| compound | symmetry | theory | excess of the minimum direct energy gap over E$_g$ as predicted by the optimally tuned hybrid [eV] |
|---|---|---|---|
| Be2GeSiP4 | I-4 | an optimally tuned hybrid (PBE-based, with a spin-orbit correction) | 0.36 |
| tetragonal indium molybdenum oxide In$_2$MoO$_6$ | P4$_2$/mnm | an optimally tuned hybrid (PBE-based, with a spin-orbit correction) | 0.00 |